Simulation summary

HSE06 on r²SCAN geometries gives an O atom (bonded to 1 In and 2 Ga; 3.04 Å from the defect) at interstitial H (charge -1; as H on metal; nearest metals Ga at 1.9 Å, In at 1.9 Å, Ga at 3.2 Å, Ga at 3.2 Å and Ga at 3.4 Å) in a-InGaZnO4 (remark: such values missed their lab check; a learned potential made the glass; usually not the lowest form at this charge; includes a lasting rearrangement of the glass; the sign means little, as η is near 1) a ¹⁷O quadrupole coupling constant (C_Q) of 3.54 MHz.

DFT (r2SCAN) gives an O atom (bonded to 4 In and 1 Ga; 3.43 Å from the defect) at interstitial H (charge +1; as a hydroxyl; nearest metals In at 2.6 Å, In at 2.7 Å, In at 2.8 Å, Ga at 2.9 Å and In at 3.5 Å) in amorphous oxide of In and Ga in the atomic ratio 3:1 (remark: such values missed their lab check; a learned potential made the glass) a ¹⁷O quadrupole coupling constant (C_Q) of 2.22 MHz and an asymmetry ηQ of the quadrupole coupling tensor of 0.19.

DFT (r2SCAN) predicts that an O atom (of a hydroxyl; neighbours Ga at 1.89 Å (which has 4 O), Zn at 2.00 Å (4 O); H at 0.969 Å; 0.97 Å from the defect) at interstitial H (charge +1; as a hydroxyl; nearest metals Ga at 2.4 Å, Zn at 2.4 Å, Ga at 2.6 Å, In at 2.9 Å and Ga at 3.1 Å) in amorphous In-Ga-Zn oxide (In:Ga:Zn = 1:3:6) (remark: such values missed their lab check; a learned potential made the glass) has a ¹⁷O quadrupole coupling constant (C_Q) of -6.56 MHz and an asymmetry ηQ of the quadrupole coupling tensor of 0.70.

LAK on r²SCAN geometries predicts that an O atom (bonded to 3 Ga; 2.73 Å from the defect) at interstitial H (charge -1; as H on metal; nearest metals Ga at 1.6 Å, Zn at 2.5 Å, Ga at 2.7 Å, In at 2.9 Å and In at 3.3 Å) in non-crystalline In–Ga–Zn oxide with [In]:[Ga]:[Zn] = 1:4:1 (remark: such values missed their lab check; a learned potential made the glass; usually not the lowest form at this charge) has a ¹⁷O quadrupole coupling constant (C_Q) of 4.04 MHz.

HSE06 on r²SCAN geometries gives an O atom (bonded to 2 Ga and 1 Zn; 3.82 Å from the defect) at an O vacancy (charge 0; the missing O was bonded to 4 Zn; nearest metals Zn at 1.5 Å, Zn at 1.6 Å, Zn at 2.3 Å, Zn at 2.4 Å and Zn at 3.6 Å) in amorphous oxide of Ga and Zn in the atomic ratio 1:5 (remark: such values missed their lab check; a learned potential made the glass) a ¹⁷O quadrupole coupling constant (C_Q) of 5.46 MHz.

HSE06 on r²SCAN geometries gives an O atom (bonded to 2 In and 2 Zn; 3.90 Å from the defect) at an O vacancy (charge 0; the missing O was bonded to 1 In and 3 Zn; nearest metals In at 1.7 Å, Zn at 2.0 Å, Zn at 2.3 Å, Zn at 2.5 Å and Zn at 3.4 Å) in amorphous In-Ga-Zn oxide (In:Ga:Zn = 3:1:2) (remark: such values missed their lab check; a learned potential made the glass; it may ionize in a larger cell) a ¹⁷O quadrupole coupling constant (C_Q) of 3.26 MHz.

DFT (r2SCAN) predicts that an O atom (bonded to 1 In, 1 Ga and 2 Zn; 3.32 Å from the defect) at an O vacancy holding two H (charge +2; as one H on metal and a hydroxyl; the missing O was bonded to 1 In and 3 Zn; nearest metals Zn at 1.8 Å, In at 2.0 Å, Zn at 2.4 Å, Zn at 2.4 Å and In at 3.6 Å) in non-crystalline In–Ga–Zn oxide with [In]:[Ga]:[Zn] = 5:1:6 (remark: such values missed their lab check; a learned potential made the glass; includes a lasting rearrangement of the glass) has a ¹⁷O quadrupole coupling constant (C_Q) of -3.16 MHz and an asymmetry ηQ of the quadrupole coupling tensor of 0.46.

LAK on r²SCAN geometries gives an O atom (bonded to 2 Ga and 1 Zn; 2.54 Å from the defect) at an O vacancy holding one H (charge -1; as H on metal; the missing O was bonded to 2 In and 2 Ga; nearest metals Ga at 1.8 Å, Ga at 2.2 Å, In at 2.3 Å, In at 2.3 Å and Ga at 3.4 Å) in amorphous In-Ga-Zn oxide (In:Ga:Zn = 4:1:1) (remark: such values missed their lab check; a learned potential made the glass; the structure isn't a minimum in HSE06; it may ionize in a larger cell; metals trap two of the electrons, and in HSE06 such forms are almost never as stable as charge +1) a ¹⁷O quadrupole coupling constant (C_Q) of 3.44 MHz.

HSE06 on r²SCAN geometries predicts that an O atom (bonded to 2 Ga and 1 Zn; 3.92 Å from the defect) at interstitial H (charge +1; as a hydroxyl; nearest metals Ga at 2.4 Å, Zn at 2.5 Å, Ga at 2.7 Å, Ga at 2.8 Å and Zn at 2.8 Å) in amorphous oxide of Ga and Zn in the atomic ratio 2:1 (remark: such values missed their lab check; a learned potential made the glass) has a ¹⁷O quadrupole coupling constant (C_Q) of 3.88 MHz.

DFT (r2SCAN) gives an O atom (bonded to 1 In and 2 Ga; 2.14 Å from the defect) at an O vacancy holding two H (charge +2; as one H on metal and a hydroxyl; the missing O was bonded to 2 Ga and 1 Zn; nearest metals Ga at 1.9 Å, Ga at 2.0 Å, Zn at 2.9 Å, Ga at 3.3 Å and Ga at 3.3 Å) in non-crystalline In–Ga–Zn oxide with [In]:[Ga]:[Zn] = 1:3:2 (remark: such values missed their lab check; a learned potential made the glass) a ¹⁷O quadrupole coupling constant (C_Q) of 4.73 MHz and an asymmetry ηQ of the quadrupole coupling tensor of 0.27.

HSE06 on r²SCAN geometries gives an O atom (bonded to 2 In and 2 Ga; 3.91 Å from the defect) at interstitial H (charge -1; as H on metal; nearest metals Ga at 1.6 Å, Ga at 2.0 Å, Ga at 2.4 Å, In at 3.1 Å and Ga at 3.2 Å) in amorphous oxide of In and Ga in the atomic ratio 1:5 (remark: such values missed their lab check; a learned potential made the glass; usually not the lowest form at this charge; the sign means little, as η is near 1) a ¹⁷O quadrupole coupling constant (C_Q) of 3.05 MHz.

DFT (r2SCAN) predicts that an O atom (bonded to 2 In and 1 Ga; 3.56 Å from the defect) at interstitial H (charge +1; as a hydroxyl; nearest metals In at 2.6 Å, In at 2.8 Å, In at 2.8 Å, In at 3.0 Å and Ga at 3.1 Å) in non-crystalline In–Ga–Zn oxide with [In]:[Ga]:[Zn] = 2:1:1 (remark: such values missed their lab check; a learned potential made the glass) has a ¹⁷O quadrupole coupling constant (C_Q) of -4.43 MHz and an asymmetry ηQ of the quadrupole coupling tensor of 0.80.

HSE06 on r²SCAN geometries predicts that an O atom (bonded to 1 In and 3 Zn at 1.95 to 2.28 Å) in amorphous In-Zn oxide (In:Zn = 1:1) (defect-free, quenched sample 4) (remark: such values missed their lab check; a learned potential made the glass) has a ¹⁷O quadrupole coupling constant (C_Q) of -2.34 MHz.

DFT (r2SCAN) predicts that an O atom (bonded to 2 Ga and 1 Zn; to 3 Ga and 1 Zn without the defect; 2.42 Å from the defect) at interstitial H (charge +1; as a hydroxyl; nearest metals Ga at 2.5 Å, Ga at 2.5 Å, Zn at 2.5 Å, Zn at 2.5 Å and Ga at 2.6 Å) in amorphous oxide of Ga and Zn in the atomic ratio 5:1 (remark: such values missed their lab check; a learned potential made the glass; includes a lasting rearrangement of the glass) has a ¹⁷O quadrupole coupling constant (C_Q) of 4.87 MHz and an asymmetry ηQ of the quadrupole coupling tensor of 0.21.

DFT (r2SCAN) gives an O atom (bonded to 2 In and 1 Zn; 3.07 Å from the defect) at an O vacancy holding one H (charge +1; as H on metal; the missing O was bonded to 1 Ga and 2 Zn; nearest metals Zn at 1.7 Å, Zn at 1.8 Å, Ga at 2.6 Å, Zn at 3.1 Å and Ga at 3.2 Å) in non-crystalline In–Ga–Zn oxide with [In]:[Ga]:[Zn] = 1:1:2 (remark: such values missed their lab check; a learned potential made the glass) a ¹⁷O quadrupole coupling constant (C_Q) of 3.40 MHz and an asymmetry ηQ of the quadrupole coupling tensor of 0.56.

HSE06 on r²SCAN geometries predicts that an O atom (bonded to 4 Ga; 3.24 Å from the defect) at an O vacancy (charge +2; the missing O was bonded to 3 Ga; nearest metals Ga at 2.4 Å, Ga at 2.5 Å, Ga at 2.6 Å, Ga at 3.5 Å and Ga at 3.5 Å) in a-Ga2O3 (remark: such values missed their lab check; a learned potential made the glass; includes a lasting rearrangement of the glass) has a ¹⁷O quadrupole coupling constant (C_Q) of -0.92 MHz.

DFT (r2SCAN) gives an O atom (neighbours Zn at 2.03 Å (which has 5 O), In at 2.09 Å (3 O), In at 2.11 Å (5 O), Zn at 2.14 Å (4 O); 2.93 Å from the defect) at an O vacancy (charge 0; the missing O was bonded to 3 In and 1 Zn; nearest metals In at 1.2 Å, Zn at 2.1 Å, In at 2.3 Å, In at 3.1 Å and In at 3.2 Å) in amorphous oxide of In and Zn in the atomic ratio 1:2 (remark: such values missed their lab check; a learned potential made the glass; the structure isn't a minimum in HSE06; the sign means little, as η is near 1) a ¹⁷O quadrupole coupling constant (C_Q) of 2.73 MHz and an asymmetry ηQ of the quadrupole coupling tensor of 0.85.

HSE06 on r²SCAN geometries predicts that an O atom (bonded to 1 In, 2 Ga and 1 Zn; to 1 In and 2 Ga without the defect; 2.94 Å from the defect) at an O vacancy holding one H (charge +1; as H on metal; the missing O was bonded to 1 In and 2 Ga; nearest metals Ga at 2.1 Å, Ga at 2.4 Å, In at 2.7 Å, Zn at 3.2 Å and Zn at 3.2 Å) in non-crystalline In–Ga–Zn oxide with [In]:[Ga]:[Zn] = 2:1:2 (remark: such values missed their lab check; a learned potential made the glass) has a ¹⁷O quadrupole coupling constant (C_Q) of 2.69 MHz.

r²SCAN with semicore states predicts that an O atom (bonded to 2 Ga and 1 Zn at 1.85 to 1.96 Å) in non-crystalline In–Ga–Zn oxide with [In]:[Ga]:[Zn] = 1:2:1 (quenched sample no. 1, free of defects) (remark: such values missed their lab check; a learned potential made the glass) has a ¹⁷O quadrupole coupling constant (C_Q) of 4.71 MHz.

DFT (r2SCAN) predicts that an O atom (bonded to 1 In and 2 Ga at 1.84 to 2.27 Å) in non-crystalline In–Ga–Zn oxide with [In]:[Ga]:[Zn] = 2:2:1 (quenched sample no. 6, free of defects) (remark: such values missed their lab check; a learned potential made the glass) has a ¹⁷O quadrupole coupling constant (C_Q) of 5.32 MHz and an asymmetry ηQ of the quadrupole coupling tensor of 0.62.

LAK on r²SCAN geometries gives an O atom (bonded to 1 In, 1 Ga and 1 Zn at 1.83 to 2.11 Å) in non-crystalline In–Ga–Zn oxide with [In]:[Ga]:[Zn] = 1:1:4 (quenched sample no. 3, free of defects) (remark: such values missed their lab check; a learned potential made the glass) a ¹⁷O quadrupole coupling constant (C_Q) of 4.42 MHz.